Simulation summary

When GaO₄V (No. 63) is calculated with LDA, the directional harmonic mean hole mass ⟨1/mh*⟩⁻¹ is 1.718 m_e. We ran PBEsol on CaIn₂Se₄ (No. 97) and found that its directional harmonic mean hole mass ⟨1/mh*⟩⁻¹ is 0.556 m_e, its G_VRH is 15.70 GPa, its Young's modulus E in the Hill approximation is 40.89 GPa, its single-crystal elastic constant C11 is 43.53 GPa and its single-crystal elastic constant C12 is 31.22 GPa. We ran PBEsol on Br₆HfLi₂ (No. 148) and found that its directional harmonic mean hole mass ⟨1/mh*⟩⁻¹ is 1.081 m_e, its G_VRH is 5.90 GPa, its Young's modulus E in the Hill approximation is 14.62 GPa, its single-crystal elastic constant C11 is 38.08 GPa, its single-crystal elastic constant C12 is 10.36 GPa and its single-crystal elastic constant C13 is 1.61 GPa. When TiZrPtSe6 (P312) is calculated with r²SCAN+rVV10, the directional harmonic mean hole mass ⟨1/mh*⟩⁻¹ is 0.359 m_e.